First-principles data

Mg3Zn2CdS3Se3 in P31m, No. 157 by PBE+D3(BJ) -> hole mass (harmonic mean over directions) 0.362 m_e, energy of mixing from MgZnSSe and MgCdSSe in the P3m1 structure -5.086 meV/atom
Ba2ZrTiO6 in P4mm, No. 99 by GGA-PBEsol (remark: doubtful) -> hole mass (harmonic mean over directions) 1.237 m_e
In2TeSe in R3m, No. 160, freestanding sheet, 3 layers by revPBE+D3 -> hole mass (harmonic mean over directions) 1.076 m_e
CaBe2AsP in C2/m, No. 12 by GGA-PBE -> hole mass (harmonic mean over directions) 0.245 m_e, shear modulus (Hill average) 53.21 GPa, Young's modulus (Hill average) 129.4 GPa, highest zone-centre vibration of the computed cell 514.2 cm⁻¹, energy of mixing from CaBe2P2 and CaBe2As2 in the P-3m1 structure 3.958 meV/atom, Poisson's ratio (Hill average) 0.216
In2GaB3N6 in P-6, No. 174 by LDA -> hole mass (harmonic mean over directions) 1.238 m_e
HfTiSiGeO8 in I-4m2, No. 119 by WC -> hole mass (harmonic mean over directions) 2.136 m_e, energy of mixing from HfTiSi2O8 and HfTiGe2O8 in the I-4m2 structure -2.542 meV/atom
SnGe2SiO8 in Pmmn, No. 59 by GGA-PBEsol -> hole mass (harmonic mean over directions) 1.333 m_e
rhombohedral CsGeI3 by GGA-PBEsol -> hole mass (harmonic mean over directions) 0.086 m_e
Si2SeS3 in Cm, No. 8 by PBE+D3(BJ) -> hole mass (harmonic mean over directions) 1.531 m_e, energy of mixing from SiSe2 and SiS2 in the Ibam structure 3.668 meV/atom
α-CsCl in Pm-3m, No. 221 by GGA-PBE -> hole mass (harmonic mean over directions) 1.295 m_e
Mg3Cd3SeS5 in P31m by GGA-PBE -> hole mass (harmonic mean over directions) 0.487 m_e, energy of mixing from MgCdS2 and MgCdSe2 in the P3m1 structure 0.187 meV/atom
GaAl4P5 in I-4, No. 82 by GGA-PBEsol -> hole mass (harmonic mean over directions) 0.319 m_e
ScGaAl6N8 in P1 by LDA -> hole mass (harmonic mean over directions) 1.998 m_e, energy of mixing from GaAl3N4 and ScAl3N4 in the Cm structure 6.716 meV/atom
Sc2AlGaN4 in Cm, No. 8 by GGA-PBE -> hole mass (harmonic mean over directions) 0.424 m_e, shear modulus (Hill average) 122.8 GPa, Young's modulus (Hill average) 305.3 GPa, highest zone-centre vibration of the computed cell 669.6 cm⁻¹, energy of mixing from ScAlN2 and ScGaN2 in the C2/m structure 2.990 meV/atom, Poisson's ratio (Hill average) 0.243
bismuthinite (Bi2S3) in Pnma, sheet, 2 layers by PBE+D3(BJ) -> hole mass (harmonic mean over directions) 3.910 m_e
K5NaAu2O2 in I4/mmm, No. 139 by r²SCAN (remark: doubtful) -> hole mass (harmonic mean over directions) 1.560 m_e
KNaLi6Pb2O8 in P1, No. 1 by r²SCAN+rVV10 (remark: doubtful) -> hole mass (harmonic mean over directions) 4.305 m_e
NaLiTaNbO6 in R3, No. 146 by GGA-PBEsol -> hole mass (harmonic mean over directions) 2.761 m_e, shear modulus (Hill average) 70.26 GPa, Young's modulus (Hill average) 175.7 GPa, elastic constant C11 212.3 GPa, elastic constant C12 55.04 GPa, elastic constant C13 73.41 GPa
Cd6Te2S3Se in Cm, No. 8 by GGA-PBEsol -> hole mass (harmonic mean over directions) 0.199 m_e, energy of mixing from Cd6S5Se and Cd6Te5Se in the Cm structure 18.98 meV/atom
Li4H8O4I2BrCl in Pm, No. 6 by GGA-PBEsol -> hole mass (harmonic mean over directions) 0.860 m_e, energy of mixing from Li4H8O4Br3Cl and Li4H8O4I3Cl in the Pm structure 5.289 meV/atom
W3MoS8 in Cm, No. 8, freestanding sheet, 2 layers by PBE+D3(BJ) -> hole mass (harmonic mean over directions) 0.910 m_e
Y2O2Se in I4/mmm, No. 139 by TASK -> hole mass (harmonic mean over directions) 0.597 m_e
CdZnNbVO7 in P1, No. 1 by AM05 -> hole mass (harmonic mean over directions) 2.829 m_e
ZrNCl in R-3m, No. 166 by PBE+D3(BJ) -> hole mass (harmonic mean over directions) 0.914 m_e
PbSnS2 in P2_1/m, No. 11, freestanding sheet, 2 layers by rev-vdW-DF2 -> hole mass (harmonic mean over directions) 0.334 m_e
ScAlIn2O6 in R3, No. 146 by GGA-PBEsol -> hole mass (harmonic mean over directions) 1.528 m_e, shear modulus (Hill average) 77.28 GPa, Young's modulus (Hill average) 203.4 GPa, highest zone-centre vibration of the computed cell 631.0 cm⁻¹, energy of mixing from ScInO3 and AlInO3 in the R32 structure -0.268 meV/atom, Poisson's ratio (Hill average) 0.316
CdCl2 in R-3m, sheet, 1 layer by r²SCAN -> hole mass (harmonic mean over directions) 1.083 m_e
In2Ga6P6SbAs in P1, No. 1 by revTPSS -> hole mass (harmonic mean over directions) 0.147 m_e, energy of mixing from InGa3P3As and InGa3P3Sb in the P1 structure 2.634 meV/atom
Cu2GaAlO4 in P-3m1 by GGA-PBEsol (remark: doubtful) -> hole mass (harmonic mean over directions) 3.923 m_e
ScGeSbTe4 in R3m, No. 160 by rev-vdW-DF2 (remark: doubtful: the gap is so narrow that the bands may be inverted) -> hole mass (harmonic mean over directions) 0.191 m_e
SnPtS2Se2 in Pm, No. 6 by r²SCAN+rVV10 -> hole mass (harmonic mean over directions) 0.331 m_e
ScInGe2O7 in C2, No. 5 by r²SCAN -> hole mass (harmonic mean over directions) 1.592 m_e